| Crystal | Method | Minimum adsorbate–surface C–Ru distance [Å] | Minimum adsorbate–surface C–Al distance [Å] | C-H bond length of the adsorbed species [Å] | r_max(C–C), adsorbate-internal bonds [Å] |
|---|---|---|---|---|---|
| CHCCCH adsorbate on the Al/Ru-terminated RuAl(110) facet | rev-vdW-DF2 | 2.08 | 2.11 | 1.10 | 1.42 |